DFT results

At the GW (G0W0 from HSE06) level, CaMg2PAs in P3m1 shows a calculated electronic band gap of 2.36 eV.